Simulation summary

(100) surface of rock salt (Fm-3m) AlN, with water at a chemical potential of -1.0 eV from a free molecule's energy at 0 K, lowest termination found by r2SCAN+rVV10 (remark: this method missed its lab check) → γ 0.29 J m⁻²
(110) surface of zinc blende (F-43m) ZnO, with water at a chemical potential of -1.0 eV from a free molecule's energy at 0 K, lowest termination found by r2SCAN+rVV10 (remark: this method missed its lab check) → γ 0.94 J m⁻²